Simulation summary

an isolated pair of neutral Cl and Ti atoms, lowest electronic state found, relative to the separate atoms by scalar-relativistic PBE0 (remark: not checked against measurements) => pair interaction energy at an interatomic distance of 0.5 Å 820.8 eV, pair interaction energy at an interatomic distance of 0.6 Å 492.2 eV, pair interaction energy at an interatomic distance of 0.7 Å 310.5 eV, pair interaction energy at an interatomic distance of 0.8 Å 190.5 eV, pair interaction energy at an interatomic distance of 0.9 Å 115.9 eV, pair interaction energy at an interatomic distance of 1 Å 73.35 eV
amorphous In2O3, In atom (bonded to 5 O; to 6 O without the defect; 2.07 Å from the defect) at an O vacancy (charge 0; the missing O was bonded to 4 In; nearest metals In at 1.6 Å, In at 2.1 Å, In at 2.1 Å and In at 2.7 Å) by LAK on r2SCAN geometries (remark: such values missed their lab check, which had only other elements; a learned potential made the glass; it may ionize in a larger cell) => QCC C_Q for In-115 -135 MHz
cubic Al in Fm$\bar{3}$m, cleavage along a (111) plane doped with Ti at Al sites, 3.63 Ti atoms/nm² (1 per 4 primitive surface cells), charge-neutral supercell, cleaved between atomic layers 2.30 Å apart by r2SCAN+rVV10 on r2SCAN geometries (remark: not checked against measurements) => relaxed cleavage energy (sum over both faces) 2.40 J/m2
non-crystalline In-Ga oxide of metal composition In:Ga = 1:1, O atom (bonded to 4 In; 3.28 Å from the defect) at an O vacancy (charge +2; the missing O was bonded to 2 In and 1 Ga; nearest metals Ga at 2.5 Å, In at 2.5 Å, In at 2.6 Å, Ga at 2.7 Å and In at 3.4 Å) by HSE06 on r2SCAN geometries (remark: such values missed their lab check; a learned potential made the glass) => ¹⁷O C_Q -2.90 MHz
polar o-phase (Pca21) ZrO$_2$ (111) film with 5 layers of metal ions and vacuum on both sides, polar axis along c, 3 NH$_3$ adsorbed on each surface per 46 Å² cell by one-shot HSE06 on r2SCAN+rVV10 orbitals and geometries (remark: not checked against measurements; includes the effect of the field from its faces' net charge) => slab energy in excess of the bulk crystal and free NH$_3$ at 0 K, divided by the total area of both surfaces 0.486 J/m2, relative energy ΔE taking the bulk m-phase (P21/c) and isolated NH$_3$ at 0 K as zero 201.1 meV per cation, adsorption energy per NH$_3$ relative to the bare film (negative if favorable) -0.723 eV
tetragonal LuRh$_4$B$_4$ in P4$_2$/nmc, at the r2SCAN equilibrium geometry by PBEsol + Boltzmann transport with a constant mean free path (remark: not checked against measurements) => orbital MR (B ⊥ I, Bλ = 100 T nm, three-axis average) 2.0 %, orbital MR (B ⊥ I, Bλ = 1000 T nm, three-axis average) 40 %, orbital LMR at B × MFP = 100 T nm (mean of three axes) 0.96 %, orbital LMR at B × MFP = 1000 T nm (mean of three axes) 17 %
an isolated pair of neutral Cu and As atoms, lowest electronic state found, relative to the separate atoms by scalar-relativistic ωB97M-V (remark: not checked against measurements) => pair interaction energy at an interatomic distance of 0.25 Å 9796.7 eV, pair interaction energy at an interatomic distance of 0.3 Å 6449.6 eV, pair interaction energy at an interatomic distance of 0.35 Å 4292.8 eV, pair interaction energy at an interatomic distance of 0.4 Å 2914.6 eV, pair interaction energy at an interatomic distance of 0.45 Å 2059.0 eV, pair interaction energy at an interatomic distance of 0.5 Å 1504.6 eV
gas-phase dissociative electron attachment e⁻ + Al(CH2SiMe3)Cl2 → Al(CH2SiMe3)Cl⁻ + Cl by r2SCAN-D4//ωB97X-D3(BJ) (remark: not checked against measurements) => thermochemical threshold E$_{th}$(0 K) 3.58 eV